Within HSE06, a silicon monovacancy next to a phosphorus-for-silicon substitution in 4H-SiC (hexagonal and quasi-cubic Si sites, net spin 2 μB at charge +1 and 3 μB at charge 0, metastable configuration at charge +1) (remark: the same atoms are lower as another defect; may be a broken-symmetry spin state; the spin is unsure) is found to have a transition level above valence band (+1/0) of 0.77 eV and a transition level below conduction band (+1/0) of 2.37 eV.
Within HSE06, B on Ga's site next to Ca on Ga's site in wurtzite GaN (P63mc) (in its lowest form at each charge) (remark: not checked against measurements) is found to have a transition level above valence band (0/-1) of 1.10 eV, a pressure coefficient of the transition level's height above the valence band (0/-1) of -18 meV/GPa and a pressure coefficient of the transition level's depth below the conduction band (0/-1) of 56 meV/GPa.